{"compound": "4H-silicon carbide", "space_group": "#186", "system": "Hᵢ, 4H polytype, charge 0, spin 1/2, about C3v symmetry, nucleus: C with 4 Si at 1.88 to 1.89 Å, 2.31 Å from the atom with the most spin, mean of 3 alike", "method": "DD-PBE0 on HSE06 geometries", "remark": "this charge is never the stable one", "isotropic ¹³C hyperfine coupling constant [MHz]": 16.8, "anisotropic ¹³C HFC A_aniso (A∥ = A_iso + 2A_aniso) [MHz]": 4.11, "spin-up minus spin-down electron count in the atom's Voronoi cell [electrons]": 0.037}
{"compound": "carbon (C)", "space_group": "#227", "system": "Hᵢ, charge 0, spin 1/2, about D3d symmetry, nucleus: C with 1 H at 1.13 Å and 3 C at 1.48 to 1.49 Å, with the most spin, mean of 2 alike", "method": "PBEsol on HSE06 geometries", "isotropic ¹³C hyperfine coupling constant [MHz]": 92.6, "anisotropic ¹³C HFC A_aniso (A∥ = A_iso + 2A_aniso) [MHz]": 47.0, "spin-up minus spin-down electron count in the atom's Voronoi cell [electrons]": 0.305}
{"compound": "diamond cubic silicon", "system": "Cᵢ–Sb_Si, charge +2, spin 1/2, about Cs symmetry, nucleus: C with 3 Si at 1.77 to 1.85 Å, part of the defect and with the most spin", "method": "HSE", "isotropic ¹³C hyperfine coupling constant [MHz]": 55.7, "anisotropic ¹³C HFC A_aniso (A∥ = A_iso + 2A_aniso) [MHz]": 48.8, "spin-up minus spin-down electron count in the atom's Voronoi cell [electrons]": 0.546, "site-projected net spin of s character (PAW sphere) [electrons]": 0.017, "integrated p spin density inside the atomic PAW sphere [electrons]": 0.278}
{"compound": "disilicon dinitride oxide (Si₂N₂O)", "space_group": "#36", "system": "Hᵢ–C_N, charge -1, spin 1/2, about C1 symmetry, nucleus: C with 1 H at 1.76 Å and 3 Si at 1.77 to 1.78 Å, part of the defect, 1.76 Å from the atom with the most spin", "method": "r2SCAN on HSE06 geometries", "remark": "this charge is never the stable one; in a test radical the isotropic part was over 25% off the all-electron value", "isotropic ¹³C hyperfine coupling constant [MHz]": 77.4, "anisotropic ¹³C HFC A_aniso (A∥ = A_iso + 2A_aniso) [MHz]": 33.5}
{"compound": "α-quartz silica", "system": "Sn_Si–C_O, charge -1, spin 1/2, about C1 symmetry, nucleus: C with 1 Si at 1.78 Å and 1 Sn at 2.02 Å, part of the defect and with the most spin", "method": "HSE", "isotropic ¹³C hyperfine coupling constant [MHz]": 54.4, "anisotropic ¹³C HFC A_aniso (A∥ = A_iso + 2A_aniso) [MHz]": 66.5, "spin-up minus spin-down electron count in the atom's Voronoi cell [electrons]": 0.830, "site-projected net spin of s character (PAW sphere) [electrons]": 0.020, "integrated p spin density inside the atomic PAW sphere [electrons]": 0.371}
{"compound": "ferroelectric orthorhombic hafnium oxide", "system": "C_O, charge +3, spin 1/2, on the O site with 4 Hf at a mean 2.18 Å, about C1 symmetry, nucleus: C with 2 O at 1.39 Å and 3 Hf at 2.25 to 2.74 Å, part of the defect and with the most spin", "method": "HSE", "remark": "the electron may be partly the host's own", "isotropic ¹³C hyperfine coupling constant [MHz]": 81.1, "anisotropic ¹³C HFC A_aniso (A∥ = A_iso + 2A_aniso) [MHz]": 65.1, "spin-up minus spin-down electron count in the atom's Voronoi cell [electrons]": 0.578, "site-projected net spin of s character (PAW sphere) [electrons]": 0.022, "integrated p spin density inside the atomic PAW sphere [electrons]": 0.325}
{"compound": "beta-silicon nitride", "space_group": "#176", "system": "C_N–Al_Si, charge +1, spin 1/2, on the N site with 3 Si at a mean 1.73 Å, about C1 symmetry, nucleus: C with 1 N at 1.54 Å, 2 Si at 1.93 Å and 1 Al at 2.26 Å, part of the defect and with the most spin", "method": "HSE", "isotropic ¹³C hyperfine coupling constant [MHz]": 68.3, "anisotropic ¹³C HFC A_aniso (A∥ = A_iso + 2A_aniso) [MHz]": 59.7, "spin-up minus spin-down electron count in the atom's Voronoi cell [electrons]": 0.601, "site-projected net spin of s character (PAW sphere) [electrons]": 0.021, "integrated p spin density inside the atomic PAW sphere [electrons]": 0.327}